Within r2SCAN shifted to the HSE06 gap, BaNbAsO6 [P312] is found to have a RI at 589 nm (polarization ⊥ c) of 2.01 and a nc(589 nm) of 1.90.